First-principles data

Q: What does LDA give for tetragonal rutile VO2 (-0.75% uniaxial strain along [110])?
A: The density of states N(E) averaged over approximately EF ± 0.2 eV is 0.564 states/eV per atom, the spin polarization P close to the Fermi level is 74.90 % and the largest single-site spin moment (m_max) is 0.956 Bohr magnetons.

Q: What does TM give for Hf4ZrTi3O4 (Cm) (-0.8% biaxial strain in the (010) plane)?
A: The density of states N(E) averaged over approximately EF ± 0.4 eV is 0.336 states/eV per atom.